Simulation summary

| formula | system | functional | remark | result |
|---|---|---|---|---|
| α-quartz SiO2(10-10) with 7.6 vicinal silanols per nm² | reaction O-H* + HfCl4 → O-HfCl3* + HCl (first ligand exchange), 1.31 nm² slab cell | RPBE//r2SCAN+rVV10 | r2SCAN+rVV10 missed its lab check on barriers; a lower path may exist | activation barrier relative to the adsorbed state 0.71 eV; transition state energy with respect to the isolated reactants 0.96 eV; activation energy of the reverse reaction starting from the adsorbed products 0.18 eV; maximum uphill energy along the full pathway through desorption, from any state to any later one 0.96 eV |
| Si(100)-(2×1) with two H per dimer, one on each dimer atom | reaction Mo(MeCp)(CO)2(NO) → MoC8H7NO3* (in which the surface's Si-Si bond parts; Mo(MeCp)(CO)2(NO) = dicarbonyl(methylcyclopentadienyl)(nitrosyl)molybdenum), lateral cell area: 1.18 nm² | r2SCAN+rVV10 | this method missed its lab check on barriers; a higher saddle may lie on the way | activation energy from the adsorbed state 2.48 eV; TS energy relative to separated reactants 1.91 eV |
| otherwise H-passivated Si(001)-2×1 surface with rebonded SB steps | reaction SiH4(g) → SiH3* + H* (dissociative adsorption) at two neighbouring rebonded atoms at a step's foot (bare Ge and bare Ge), 4.73 nm² slab cell | RPBE//r2SCAN+rVV10 | r2SCAN+rVV10 missed its lab check on barriers | activation barrier relative to the adsorbed state 0.07 eV; transition state energy with respect to the isolated reactants 0.09 eV; reverse activation energy 1.56 eV |